Simulation summary

Compound & Space group & Case & Theory & Remark & Result \\
\hline
InGa$_{7}$Te$_{3}$Se$_{5}$ & P3m1 & Cd-on-Ga substitution (site 3 of 7), 1 in 21 & PET-OMat-S (machine-learned potential) & doubtful: it includes the strain energy of another functional's geometry & energy of substitution 0.87 eV \\
AuSn & Pnma & (100)-oriented surface, 17.3 Å film & hybrid DFT (HSE06) & - & N(E) within ~0.2 eV of E$_{F}$ 0.385 states/eV per atom \\